First-principles data

[harmonic transition-state theory on r2SCAN+rVV10//rev-vdW-DF2] the reaction cyclo[C(CHCH2)CCHCHCH]* → cyclo[C(CHCH2)CCCHCH]* + H* on Ru(10-15) (remark: the same calculation in rev-vdW-DF2 missed its lab check on barriers): log10 k_fwd (s⁻¹) at 200 °C = 5.5, log10 k_fwd (s⁻¹) at 300 °C = 6.9, log10 k_fwd (s⁻¹) at 400 °C = 7.8, log₁₀(k_−1/s⁻¹), reverse step, per site with θ = 1 for each reacting adsorbate, T = 300 °C = 6.2
[harmonic transition-state theory on RPBE//rev-vdW-DF2] scission of surface-bound SiH2OH into surface-bound SiH2 and OH on Mo(110): log10 k_fwd (s⁻¹) at 200 °C = 4.8, log10 k_fwd (s⁻¹) at 300 °C = 6.1, log10 k_fwd (s⁻¹) at 400 °C = 7.0, log₁₀(k_−1/s⁻¹), reverse step, per site with θ = 1 for each reacting adsorbate, T = 300 °C = 5.2